DFT results

rhombohedral InLiH2F2 [R3m, no. 160] (P = 6 GPa) was studied in PET-OMAD-S (machine-learned potential), where its mean atomic volume equals 10 Å³/atom.

Within DFT-PBEsol, cubic Mn3Ni2Si [Fd-3m, no. 227] (+0.5% (001) biaxial strain) is found to have a mean atomic volume of 12 Å³/atom.